Calculated properties

Q: What does HSEsol give for NaGaS2 (I-42d)?
A: The heat of formation is -1.09 eV atom⁻¹.

Q: What does r2SCAN+U give for BeMnCl4 (I-42m)?
A: The heat of formation is -1.57 eV atom⁻¹.

Task: estimate the r²SCAN result for CaLaTiMoO6 (Pc).
Answer: heat of formation -3.13 eV atom⁻¹

Q: What does PBE give for Ba3(BO3)As (P63/mmc)?
A: The heat of formation is -2.30 eV atom⁻¹.

Q: What does r2SCAN+U give for Sr3V2Re2O12 (P4mm)?
A: The heat of formation is -2.56 eV atom⁻¹.

Q: What does r2SCAN+rVV10 give for Eu3Ge5 (P-62m)?
A: The heat of formation is -0.70 eV atom⁻¹.

Q: What does r²SCAN give for CuU2AsN2 (P63/mmc)?
A: The heat of formation is -1.13 eV atom⁻¹.

Q: What does r²SCAN give for VFeCo3B5 (P21/m)?
A: The heat of formation is -0.36 eV atom⁻¹.

Task: estimate the r²SCAN result for Na3Co2O6 (Fdd2).
Answer: heat of formation -1.32 eV atom⁻¹

Q: What does r2SCAN+U give for Rb3Co3F14 (P-1)?
A: The heat of formation is -2.32 eV atom⁻¹.

Task: estimate the HSE06 result for Sm4Fe3GeO12 (P1).
Answer: heat of formation -2.66 eV atom⁻¹

Q: What does PBE+U give for sodium ferrite (NaFeO2) (P41212)?
A: The heat of formation is -1.79 eV atom⁻¹.
Experimentally, NaFeO2 (phase not stated) has a formation enthalpy of -706.1 kJ/mol (298.15 K).